Calculated properties

Calculations on cubic Ga₇Sn [Fm3̄m, cubic] with r²SCAN yield a formation energy of 0.2 eV/atom. With r²SCAN, we obtain for tetragonal SrMnAsF [P4/nmm, tetragonal] an incompressibility of 58 GPa. Calculations on orthorhombic Ba₃AsBr₂ [Immm, orthorhombic] with r2SCAN+rVV10 yield an average Bader charge of Ba of 1.28 e, an average Bader charge of As of -1.97 e and an average Bader charge of Br of -0.93 e. Calculations on trigonal K₃PrSb₂O₆ [P3̄m1, trigonal] with HSE (remark: 4f levels left out) yield a calculated Eg (direct) of 4.37 eV, a calculated band gap including spin-orbit coupling of 3.94 eV and a calculated min. direct gap (incl. SOC) of 4.29 eV.